Calculated properties

Compound  Symmetry  System  Method  Remark  Surface energy [J/m²]
CuAlSTe  Cc, no. 9  (010) slab, d_slab = 4.0 Å  PBEsol+D3(BJ)  doubtful: it includes the strain energy of another functional's geometry  0.74